At the LDA level, wurtzite-type GaN with lithium substituted on 4.17% and silicon on 8.33% of the cation sites (zero pressure, one Ga₄₂Si₄Li₂N₄₈ SQS, single-domain state) (remark: not checked against measurements) shows an e33 of 0.83 C/m², an e31 of -0.45 C/m², an e15 of -0.32 C/m² and an e31,f of -0.65 C/m².

At the LDA level, HfO₂ (polar orthorhombic Pca2₁) doped with Ca on 3.12% of the cation sublattice and charge-balanced by vacancies on 1.56% of O sites (Hf₃₁CaO₆₃ SQS (one configuration), (111) film, in-plane strain -1% biaxial, single domain, long axis labelled 1, polarization axis labelled 3 with its sense taken from the fluorite parent) (remark: not checked against measurements) shows an e33 of -1.55 C/m², an e31 of -0.93 C/m², an e32 of -1.39 C/m², an e15 of -0.09 C/m² and an e24 of 0.67 C/m².

According to r2SCAN, polar orthorhombic (Pca21) ZrO2 with Ca on 3.12% of the cation sites, compensating vacancies on 1.56% of the O sites and uncompensated vacancies on 1.56% of the O sites (stress-free, one quasi-random Zr31CaO62 cell, single domain, axis 1 the long one and 3 along the polarization as counted from fluorite) (remark: not checked against measurements) has an e33 of -1.39 C/m², an e31 of -1.35 C/m², an e32 of -1.68 C/m², an e15 of -0.19 C/m² and an e24 of 0.73 C/m².

At the PBEsol level, Pca2_1 Hf₀.₅Zr₀.₅O₂:Si with 3.12% Si on the cation sublattice and 1.56% uncompensated O vacancies on the O sublattice (zero stress, single Zr₁₆Hf₁₅SiO₆₃ SQS, single domain, axis 1 ∥ long axis, axis 3 ∥ P (fluorite reference)) (remark: not checked against measurements) shows an e33 of -1.16 C/m², an e31 of -1.41 C/m², an e32 of -1.51 C/m², an e15 of -0.20 C/m² and an e24 of 0.73 C/m².

According to LDA, wurtzite-type GaN with beryllium substituted on 4.17% and tin on 4.17% of the cation sites (zero pressure, one Ga₄₄Be₂Sn₂N₄₈ SQS, single-domain state) (remark: not checked against measurements) has an e33 of 0.82 C/m², an e31 of -0.47 C/m², an e15 of -0.32 C/m² and an e31,f of -0.67 C/m².

At the r²SCAN+rVV10 level, polar orthorhombic (Pca21) Hf0.5Zr0.5O2 with Al on 3.12% of the cation sites, Ga on 3.12% of the cation sites and compensating vacancies on 1.56% of the O sites (stress-free, one quasi-random Hf15Zr15AlGaO63 cell, single domain, axis 1 the long one and 3 along the polarization as counted from fluorite) (remark: not checked against measurements) shows an e33 of -1.42 C/m², an e31 of -1.75 C/m², an e32 of -1.66 C/m², an e15 of -0.30 C/m² and an e24 of 0.97 C/m².

According to r²SCAN+rVV10, polar orthorhombic HfO₂ (space group Pca2₁) ((011) film with ε_xx = ε_yy = +3% in the film plane, monodomain, index 1 for the long axis, index 3 for the polarization direction relative to fluorite) (remark: not checked against measurements) has an e33 of -2.14 C/m², an e31 of -4.24 C/m², an e32 of -2.23 C/m², an e15 of -0.77 C/m² and an e24 of 0.47 C/m².

At the r2SCAN level, wurtzite Al₀.₇₅Sc₀.₂₅N with 16.7% Ga on the cation sublattice ((0001) film, biaxial strain ε = -2%, one Al₂₈Sc₁₂Ga₈N₄₈ quasirandom cell, no domain walls) (remark: not checked against measurements) shows an e33 of 1.40 C/m², an e31 of -0.72 C/m², an e15 of -0.41 C/m² and an e31,f of -1.30 C/m².

According to r2SCAN, polar orthorhombic (Pca21) ZrO2 with Er on 12.5% of the cation sites and compensating vacancies on 3.12% of the O sites (stress-free, one quasi-random Zr28Er4O62 cell, single domain, axis 1 the long one and 3 along the polarization as counted from fluorite) (remark: not checked against measurements; a more distorted form of the stress-free polar phase is lower) has an e33 of -0.87 C/m², an e31 of -0.69 C/m², an e32 of -1.24 C/m², an e15 of -0.03 C/m² and an e24 of 0.75 C/m².

According to LDA, Pca2₁ HfO₂ with 75% Zr on the cation sites (zero stress, single Zr₂₄Hf₈O₆₄ SQS, single domain, axis 1 ∥ long axis, axis 3 ∥ P (fluorite reference)) (remark: not checked against measurements) has an e33 of -1.69 C/m², an e31 of -1.22 C/m², an e32 of -1.62 C/m², an e15 of -0.18 C/m² and an e24 of 0.76 C/m².

According to r2SCAN, wurtzite-type GaN with magnesium substituted on 25% and silicon on 25% of the cation sites (zero pressure, one Ga₂₄Mg₁₂Si₁₂N₄₈ SQS, single-domain state) (remark: not checked against measurements) has an e33 of 1.03 C/m², an e31 of -0.42 C/m², an e15 of -0.25 C/m² and an e31,f of -0.71 C/m².

At the PBEsol level, hexagonal wurtzite AlN ((0001)-oriented film, ε = +3% (biaxial), monodomain) (remark: not checked against measurements) shows an e33 of 2.25 C/m², an e31 of -0.49 C/m², an e15 of -0.15 C/m² and an e31,f of -1.39 C/m².

According to PBEsol, wurtzite-type AlN with strontium substituted on 12.5% and silicon on 12.5% of the cation sites (zero pressure, one Al₃₆Sr₆Si₆N₄₈ SQS, single-domain state) (remark: not checked against measurements) has an e33 of 1.16 C/m², an e31 of -0.45 C/m², an e15 of -0.39 C/m² and an e31,f of -0.83 C/m².

At the r²SCAN+rVV10 level, Hf₀.₅Zr₀.₅O₂ (polar orthorhombic, No. 29) doped with Nb on 6.25% of cation sites and N on 3.12% of anion sites (zero stress, single Hf₁₅Zr₁₅Nb₂O₆₂N₂ SQS, single domain, axis 1 ∥ long axis, axis 3 ∥ P (fluorite reference)) (remark: not checked against measurements) shows an e33 of -1.53 C/m², an e31 of -2.00 C/m², an e32 of -1.87 C/m², an e15 of -0.34 C/m² and an e24 of 0.78 C/m².

According to HSE06, ZrO₂ (polar orthorhombic, No. 29) doped with La on 3.12% of cation sites and Cl on 1.56% of anion sites (zero stress, single Zr₃₁LaO₆₃Cl SQS, single domain, axis 1 ∥ long axis, axis 3 ∥ P (fluorite reference)) (remark: not checked against measurements) has an e33 of -1.46 C/m², an e31 of -2.26 C/m², an e32 of -1.85 C/m², an e15 of -0.39 C/m² and an e24 of 0.57 C/m².

At the PBEsol level, wurtzite ZnO with hafnium substituted on 4.17% of cation sites and a compensating cation-vacancy concentration of 4.17% of cation sites (zero pressure, one Zn₄₄Hf₂O₄₈ SQS, single-domain state) (remark: not checked against measurements; the gap is narrow, which makes responses unsure) shows an e33 of 0.93 C/m², an e31 of -0.60 C/m², an e15 of -0.46 C/m² and an e31,f of -1.16 C/m².